B3LYP run on HfSnS2Se2 in Cm, +0.8% biaxial strain in the (001) plane finished: calculated E_gap = 1.0 eV
r²SCANh run on β-quartz GeO2 in P6222, at 6 GPa finished: calculated E_gap = 5.0 eV; vs experiment: GeO2 (rutile, P42/mnm) at ambient pressure: band gap = 4.68 eV
vdW-DF run on C49 Si2Ti finished: calculated E_gap = 0.0 eV; vs experiment: band gap = 0 eV (C49, metallic, no gap)
rVV10 run on Bi3GeSbSe7 in P3m1, no. 156 finished: calculated E_gap = 0.2 eV
HSE06@PBE run on CdSiAs2 in I-42d, on the lattice of ZnSiAs2 finished: calculated E_gap = 1.9 eV; vs experiment: unstrained CdSiAs2 (I-42d): band gap = 1.6 eV
r²SCAN+rVV10 run on beta-GaS in P63/mmc, -0.75% biaxial strain in the (0001) plane finished: calculated E_gap = 1.9 eV; vs experiment: unstrained GaS (P63/mmc): band gap = 2.5 eV
DFT (PBEsol) run on ordered GaP0.25Sb0.75 in Pmm2, no. 25, fixed In4PSb3 cell finished: calculated E_gap = 0.0 eV
DFT (PBE) run on Ba4InNbO8 in C2/m, at 6 GPa finished: calculated E_gap = 2.4 eV